crystal & space group & method & tuned short-range exact-exchange admixture [%] & spread of the Wannier function used for tuning [Å²] \\
\hline
Ba$_2$CaPoO$_6$ & C2/m & an optimally tuned hybrid (PBE-based) & 22.0 & 1.78 \\
Pb3O4 & P42/mbc & an optimally tuned hybrid (PBE-based) & 19.6 & 4.24 \\
Mg2AlTaO6 & R3 & an optimally tuned hybrid (PBE-based) & 31.2 & 0.94 \\
Ba$_3$Au$_2$O$_6$ & C2/m & an optimally tuned hybrid (PBE-based) & 21.6 & 1.36 \\
SrSO$_4$·2H$_2$O & C2/c & an optimally tuned hybrid (PBE-based) & 41.6 & 3.11 \\
chalcopyrite LiGaTe$_2$ & - & an optimally tuned hybrid (PBE-based) & 35.2 & 2.89 \\
Mg3PoSe2 & I-4m2 & an optimally tuned hybrid (PBE-based) & 42.4 & 3.04 \\
HgAl$_2$O$_4$ & C2/m & an optimally tuned hybrid (PBE-based) & 26.5 & 0.89 \\
CuAlTe2 & I-42d & an optimally tuned hybrid (PBE-based) & 25.7 & 5.26 \\
KLi$_2$NbO$_4$ & I$\bar{4}$2m & an optimally tuned hybrid (PBE-based) & 26.3 & 1.19 \\
Cs$_2$LiYF$_6$ & Fm$\bar{3}$m & an optimally tuned hybrid (PBE-based) & 42.5 & 1.17 \\
LuBi$_3$O$_4$Se$_2$ & Amm2 & an optimally tuned hybrid (PBE-based) & 25.0 & 3.48 \\
vacancy-ordered double perovskite Rb$_2$PdBr$_6$ & - & an optimally tuned hybrid (PBE-based) & 36.6 & 3.25 \\
RbAs & P212121 & an optimally tuned hybrid (PBE-based) & 26.0 & 6.65 \\
ZnTe & F-43m & an optimally tuned hybrid (PBE-based) & 31.2 & 3.52 \\
Na$_2$PtH$_4$ & I4/mmm & an optimally tuned hybrid (PBE-based) & 32.0 & 1.33 \\
Tl2PdI4Cl2 & Pc, no. 7 & an optimally tuned hybrid (PBE-based) & 30.6 & 2.66 \\
demicheleite-(I) (BiSI) & Pnma & an optimally tuned hybrid (PBE-based) & 34.0 & 2.96 \\
NaYCdO3 & C2/m & an optimally tuned hybrid (PBE-based) & 24.5 & 1.23 \\
Li$_2$SrTiO$_4$ & I$\bar{4}$2m & an optimally tuned hybrid (PBE-based) & 26.3 & 1.23 \\
Li$_{11}$BiO$_8$ & C2/m & an optimally tuned hybrid (PBE-based) & 34.9 & 1.05 \\
Ba$_2$CdH$_6$ & I4/mmm & an optimally tuned hybrid (PBE-based) & 33.6 & 2.45 \\
LuOCl & R-3m & an optimally tuned hybrid (PBE-based) & 43.6 & 1.45 \\
ordered Mg$_{0.25}$Zn$_{0.75}$Se & P$\bar{4}$3m & an optimally tuned hybrid (PBE-based) & 35.8 & 2.70 \\
Ca4SeS3 & I-43m & an optimally tuned hybrid (PBE-based) & 35.7 & 2.11 \\
KZnBe3F9 & P-6c2 & an optimally tuned hybrid (PBE-based) & 47.3 & 0.54 \\
MoNICl$_2$ & P$\bar{1}$ & an optimally tuned hybrid (PBE-based) & 33.2 & 2.37 \\
TlLuHgSe$_3$ & Cmcm & an optimally tuned hybrid (PBE-based) & 30.3 & 2.58 \\
Tl2HgSnS4 & I-42m & an optimally tuned hybrid (PBE-based) & 21.9 & 2.73 \\
MgZn$_2$AlN$_3$ & P2/m & an optimally tuned hybrid (PBE-based) & 15.5 & 1.68 \\
ScHf$_3$N$_5$ & Cm & an optimally tuned hybrid (PBE-based) & 16.5 & 1.86 \\
BiMgTaO$_6$ & P$\bar{4}$2$_1$m & an optimally tuned hybrid (PBE-based) & 22.3 & 1.03 \\